| Crystal | Symmetry | Case | Method | Remark | Result |
|---|---|---|---|---|---|
| wurtzite GaN | - | Be-Be pair (Be_Ga–Be_Ga), lowest-energy configuration for each charge state | DFT (r2SCAN) | not checked against measurements | lowest principal value of the elastic dipole tensor for q = -1, EF = E_VBM (positive = expansive) -16.0 eV; elastic dipole P_mid (intermediate eigenvalue, positive for outward expansion of the crystal), charge -1, EF = VBM -15.6 eV; maximum principal elastic dipole, charge -1, EF − E_VBM = 0 (positive for expansion) -7.6 eV |
| SiO2 on polar 4H-SiC surfaces | - | C atom (bonded to 1 C at 1.69 Å and 3 Si at 1.91 to 1.96 Å; bonded to the added C; 6.4 Å into the 4H-SiC from the interface at the Si face (0001) of 4H-SiC) at C on Si's site (charge 0; 5.8 Å into the 4H-SiC from the interface at the Si face (0001) of 4H-SiC) in a stack | HSE06 ΔSCF | atoms' shifts narrowly missed their lab check; one small model of the interface | C 1s binding energy shift with respect to the average in the interior of defect-free 4H-SiC 0.66 eV |
| Ge–Si bond oxidation by aqueous H2O2/HCl in the GeH(SiH3)(OH)-SiH3 cluster model of SiGe | - | 3 extra explicit H2O, preassociated etchant at 1 mol/L, multistep oxidation | r2SCAN-D4/SMD//B3LYP-D4 | this method missed its lab check | ΔG of the reactant complex vs. separated reactants (25 °C) 9.7 kJ/mol; first transition-state Gibbs energy referenced to infinitely separated reactants (silicon–oxygen bond formation and 2 hydrogen transfers, 25 °C) 65.9 kJ/mol; Gibbs free energy of the first intermediate (bond intact) relative to the separated reactants at 25 °C 58.8 kJ/mol; ΔG‡(TS2) with respect to the separated reactants for Ge–Si bond scission at 25 °C 75.1 kJ/mol; G(INT2) − G(separated reactants) at 25 °C (bond cleaved, no new bond in its place) 52.5 kJ/mol; Gibbs energy of the third transition state relative to the separated reactants (Ge-O forms, O-O breaks and H transfer, 25 °C) 74.6 kJ/mol |
| gas-phase dissociative ionization e⁻ + NbCl4(OiPr) → NbCl3(OiPr)⁺ + Cl + 2 e⁻ | - | - | PBE0-D3(BJ)//ωB97X-D3(BJ) | not checked against measurements | thermodynamic threshold energy at 0 K 10.02 eV |
| c-Si | - | Se-Se pair (Se_Si–Se_Si), lowest-energy configuration for each charge state | DD-r2SCAN | - | double donor level (2+/+) above Ev 0.66 eV; shift per unit pressure of the (+2/+1) defect level measured from the valence band edge, ET − EV -8 meV/GPa; d(EC − ET)/dp, +2/+1 level -9 meV/GPa |
| substrate-free Hf0.5Zr0.5O2 film 5 cation layers thick, cut parallel to the (101) plane of the tetragonal P42/nmc crystal | - | orientation referred to a 3.6 Å × 3.6 Å × 5.2 Å cell, cation planes alternately Hf and Zr, peroxide formed by adding 4 O per 45 Å² to each face | r2SCAN on r2SCAN+rVV10 geometries | not checked against measurements; the bare film is only metastable; it may have no barrier to the lower form; only metastable | adsorption energy per O atom as peroxide, relative to the bare film and O2 (negative if favorable) 0.542 eV |
| CH3O adsorbed on Ir(211) precovered with 1.8 CH2CHCH2 per nm² | - | 1.09 nm² cell | rev-vdW-DF2 | - | net Bader charge of the adsorbate -0.43 e; ΔWF on adsorption -0.06 eV; top harmonic vibrational frequency of the adsorbed species 2982 cm⁻¹ |
| HfC | Fm-3m | Cd migration by the vacancy mechanism, on Hf's site, paired with a vacancy of Hf, rich limits set by the pure elements or spontaneous vacancies, ignoring other compounds | optB86b-vdW on r2SCAN geometries | the same calculation in r2SCAN missed its lab check; a lower resting form isn't counted; a lower path may be missing; diffusion in real samples may be far faster | activation energy for diffusion including vacancy formation in the hafnium-rich limit 10.12 eV; activation energy for diffusion including vacancy formation in the carbon-rich limit 8.70 eV |
| Si–N bond cleavage by aqueous OH⁻ in the silicon nitride cluster model SiF3-N(SiH3)2 | - | associative pathway, 6 additional explicit waters, etchant concentration 1 mol/L | PBE0-D3(BJ)/SMD//B3LYP-D4 | this method missed its lab check; no saddle was found, so a constrained structure stands in for it | first transition-state Gibbs energy referenced to infinitely separated reactants (silicon–oxygen bond formation and 2 hydrogen transfers, 25 °C) 33.0 kJ/mol |
| Sc-doped monoclinic Hf0.25Zr0.75O2 (P21/c) with Sc on 12.5% of cation sites and charge-compensating vacancies on 3.12% of O sites | - | stress-free, Zr21Hf7Sc4O62 SQS supercell, one configuration | DFT (r2SCAN) | not checked against measurements | relative energy with respect to the ferroelectric Pca2_1 phase -48.4 meV per formula unit |
| gaseous TaEtCl3 | - | name: trichloro(ethyl)tantalum | CCSD(T)//ωB97X-D3(BJ) | not checked against measurements | vertical ionization energy 7.08 eV; AIE (cation rearranges) 6.68 eV; vertical electron affinity EA_v 1.05 eV |
| pristine Mo(110) | - | band of the antisymmetric Mo-C stretch of C bonded to three Mo, O and W (the highest in wavenumber of 3 such; one mode per cell) at the reacting site after the step W(CO)6 → W(CO)5* + CO*, cell area 1.1 nm² | rev-vdW-DF2 | not checked against measurements; the product may have lower forms | infrared intensity I⊥ (per cell, field perpendicular to the surface plane) 1.0 km/mol |
| the aqueous conversion of [Mn(SO4)(H2O)5]⁺ (octahedral, quintet, ligand bound by 1 sulfuryl O) to [Mn(SO4)(H2O)4]⁺ (octahedral, quintet, ligand bound by 2 sulfuryl O) | - | balanced by liquid water; ligand, in any protonation state: sulfate | r2SCAN-D4/SMD//B3LYP-D4 with no outer waters | not checked against measurements | ΔG° at 25 °C 0.1 kJ/mol |
| a-In-Ga-O (cation ratio In:Ga = 1:5) | - | O atom (bonded to 1 In and 2 Ga at 1.84 to 2.19 Å), melt-quench model no. 5, without defects | DFT (r2SCAN) | such values missed their lab check; a learned potential made the glass; the sign means little, as η is near 1 | nuclear quadrupole coupling constant C_Q of ¹⁷O -5.66 MHz; electric field gradient asymmetry parameter 0.92 |
| sublimation 1/2 Cr2(C11H19N2)4(s) → CrC22H38N4(g) (C11H19N2 has SMILES CC(C)(C)c1cc(C(C)(C)C)[n-]n1) | - | molecular solid, P2/c, 4 f.u. per primitive cell | r2SCAN-D4//rev-vdW-DF2 | the same calculation in rev-vdW-DF2 missed its lab check on differences between like compounds; the crystal's bond lengths may be wrong, to judge by measurements | magnitude of the static lattice energy (vibrations neglected) 208.7 kJ/mol; subl. enthalpy (298 K, ΔE_static − 2RT approximation) 203.7 kJ/mol |
| near-interfacial H_i defect in the a-HfO2/single-layer WSe2 heterostructure | - | 0.4 Å on the monolayer WSe2 side of interface 2, bonded to 1 oxygen at charge +1 but to 1 hafnium at charge -1 | TASK | one site in one model; shallow levels aren't counted; its depth differs with its charge | stable net charge for a Fermi energy anywhere between the band edges of the WSe2 monolayer 1 e |
| Hf0.5Zr0.5O2 (polar orthorhombic, No. 29) doped with Al on 6.25% of cation sites and H on 3.12% of anion sites | - | stress-free, Hf15Zr15Al2O62H2 SQS supercell, one configuration | r2SCAN+rVV10 | - | mean static dielectric constant at fixed strain 23.2; static dielectric constant along the long a axis at fixed strain 19.5; b-axis static k value at fixed strain 24.7; static relative permittivity εr along the polar c-axis at constant strain 25.5 |
| W2C | P-31m | Pt on W's site | optB86b-vdW on r2SCAN geometries | not checked against measurements | defect formation energy of dissolved Pt, chemical potentials fixed by bulk Pt and bulk W 1.39 eV |
| cleavage of the Si–O bond by HF in water for the Si(OH)2F-OSi(OH)3 cluster model of SiO2 | - | associative pathway, 6 additional explicit waters, etchant concentration 1 mol/L | ωB97M-V/SMD//B3LYP-D4 | this method missed its lab check | E_elec(RC) rel. to isolated reactants -78.2 kJ/mol; Eel(TS1, Si-F formation) − Eel(separated reactants) -60.7 kJ/mol; ΔE_elec of the first intermediate (adduct) vs. separated reactants -88.5 kJ/mol; electronic energy of TS2 (H transfer) relative to the separated reactants -49.5 kJ/mol; electronic energy change on forming the second intermediate (an adduct) from the isolated reactants -53.8 kJ/mol; electronic energy of the third transition state (Si–O bond breaking) with respect to the separated reactants -53.4 kJ/mol |
| rutile GeO2 | - | substitutional W on the Ge site, net spin moment: 0 μB for charge +2, 1 μB for charge +1 | HISS | - | total mass-weighted distortion ΔQ (+2/+1) 1.25 amu^½ Å; ΔR_max between charge states +2 and +1 0.08 Å |
| alpha-Al2O3 | - | Zn-C pair (Zn_Al–C_Al), charge -1, spin 1/2, about C1 symmetry, nucleus: Al with 6 O at 1.75 to 2.06 Å, 3.1 Å from the atom with the most spin | hybrid DFT (HSE06) | - | ²⁷Al quadrupolar coupling constant -7.92 MHz; asymmetry parameter η 0.67; ∫(ρ↑ − ρ↓) dV over the atom's Voronoi cell 0.009 electrons; site-projected net spin of s character (PAW sphere) 0.002 electrons; p-orbital spin population in the atom's PAW sphere 0.003 electrons; d-orbital spin population in the atom's PAW sphere 0.001 electrons |
| cubic ordered In0.25Al0.75P | P-43m, cubic | substitutional vanadium on the Al site, alloy with an ordered atomic arrangement | DFT (r2SCAN) | - | N_unpaired (q = +1) 1; N_unpaired (q = 0) 2; N_unpaired (q = -1) 3; local magnetic moment on the V atom in charge state +1, within its PAW sphere 1.18 μ_B; local magnetic moment on the V atom in charge state 0, within its PAW sphere 1.88 μ_B; local magnetic moment on the V atom in charge state -1, within its PAW sphere 2.35 μ_B |
| a-In-Zn-O (cation ratio In:Zn = 2:1) | - | In atom (with a share of the trapped electrons; neighbours O at 2.16, 2.16, 2.29 and 2.34 Å; nearest metal In at 3.08 Å; 2.77 Å from the defect) at interstitial H (charge -1; as a hydroxyl; nearest metals Zn at 2.3 Å, In at 2.5 Å, In at 2.7 Å, In at 2.8 Å and In at 2.9 Å) | DFT (r2SCAN) | a learned potential made the glass; it may ionize in a larger cell; metals trap two of the electrons, and in HSE06 such forms are almost never as stable as charge +1 | sphere-projected s population difference for the same atom (defective minus defect-free) 0.09 |
| amorphous Ga-Zn oxide (Ga:Zn = 5:1) | - | O atom (bonded to 3 Ga; 3.41 Å from the defect) at interstitial H (charge -1; as a hydroxyl; nearest metals Ga at 2.5 Å, Ga at 2.5 Å, Ga at 2.5 Å, Zn at 2.6 Å and Ga at 3.2 Å) | DFT (r2SCAN) | such values missed their lab check; a learned potential made the glass; metals trap two of the electrons | nuclear quadrupole coupling constant C_Q of ¹⁷O 4.55 MHz; electric field gradient asymmetry parameter 0.40 |
| bare Al(111) | - | ordered monolayer of the carboxylic acid C9H18O2 (R-COOH → RCOO* + ½ H2, R = octyl), 4.84 molecules per nm², 1 per cell | BEEF-vdW on rev-vdW-DF2 geometries | this kind of calculation missed its lab check; such changes were mostly too negative; a thicker slab binds a little more weakly | work function shift ΔΦ on coating -1.84 eV |
| Re diffusion in fcc Rh (bulk) | - | - | DFT (r2SCAN) | this method missed its lab check; not relaxed in its magnetic state | Em of the substitutional Re–Rh vacancy pair 2.68 eV |
| O-doped GaAlAs2 (P-4m2, 3.12% of As sites substituted, 6.8×10²⁰ cm⁻³) | - | ordered alloy, periodic array of neutral dopants, at the undoped r2SCAN lattice, site symmetry m | DFT (r2SCAN) | not checked against measurements; another form is close in energy, and other methods may prefer it | ⟨Δa/a⟩ expected on full cell relaxation -0.202 %; fractional change in the c lattice constant if the supercell were relaxed 0.269 %; basal-plane strain upon cell relaxation -0.438 %; solute lattice expansion coefficient (linear strain per solute number density) -2.96 Å3; calculated strain-induced band-gap shift (dopant lattice strain only) 0.006 eV |
| 4H-SiC | P63mc, hexagonal | F-S pair (F_i–S_C), 4H polytype, charge 0, spin 1/2, on the hexagonal site of C, about Cs symmetry, nucleus: C with 4 Si at 1.84 to 1.88 Å, 1.84 Å from the atom with the most spin | hybrid DFT (HSE06) | probably depends on the cell's size | ¹³C hyperfine A-tensor eigenvalue closest to zero 48.1 MHz; principal ¹³C hyperfine coupling constant of intermediate magnitude 48.4 MHz; largest-magnitude principal value of the ¹³C hyperfine tensor 50.1 MHz; part of the ¹³C hyperfine constant a_iso due to core-electron spin polarization 1.46 MHz |
| glassy Y2Si2O7 | - | one Kr atom | transition-state theory on rev-vdW-DF2 on r2SCAN+rVV10 geometries | not checked against measurements; a learned potential made the glass; uncertain by an order of magnitude or more; a real film may be far more permeable; in some cells a lower path may be missing, or counted from a lower form of the glass | log10 of the permeability coefficient in mol/(m·s·Pa) at infinite dilution and 25 °C, median over 5 simulation cells -91.2; log10 of the permeability coefficient in mol/(m·s·Pa) at infinite dilution and 200 °C, median over 5 simulation cells -62.8; log10 of the permeability coefficient in mol/(m·s·Pa) at infinite dilution and 400 °C, median over 5 simulation cells -48.4; log10 of the permeability coefficient in mol/(m·s·Pa) at infinite dilution and 900 °C, median over 5 simulation cells -33.9 |
| the reaction SiH3Cl* → SiH2Cl* + H* on Ni-terminated δ-Ni2Si(100) (axes b < a < c) precovered with 2.9 PF3 per nm² | - | 1.05 nm² cell | RPBE//rev-vdW-DF2 | an adsorbed state may be short-lived; it may split as it lands | activation barrier relative to the adsorbed reactant 0.00 eV |
| amorphous In-Zn oxide (In:Zn = 1:3) | - | Zn atom (bonded to 4 O; 3.18 Å from the defect) at interstitial H (charge +1; as a hydroxyl; nearest metals Zn at 2.3 Å, Zn at 2.5 Å, In at 2.6 Å, In at 2.9 Å and Zn at 2.9 Å) | LAK on r2SCAN geometries | such values missed their lab check; a learned potential made the glass; includes a lasting rearrangement of the glass | C_Q(⁶⁷Zn) -10.0 MHz |
| the gas-phase protolysis InF3 + CH3CH2OH → In(CH3CH2O)F2 + HF | - | - | collision-limit rate theory on ωB97M-V//ωB97X-D3(BJ) | this method missed its lab check on rates; no saddle was found, and the real rate may be far lower; the pair may be trapped as a complex | decadic logarithm of an upper limit on the reaction rate constant in cm³ per molecule per second at 100 °C in the high-pressure limit -12.5; decadic logarithm of an upper limit on the reaction rate constant in cm³ per molecule per second at 200 °C in the high-pressure limit -12.0; decadic logarithm of an upper limit on the reaction rate constant in cm³ per molecule per second at 300 °C in the high-pressure limit -11.6; decadic logarithm of an upper limit on the reaction rate constant in cm³ per molecule per second at 400 °C in the high-pressure limit -11.4 |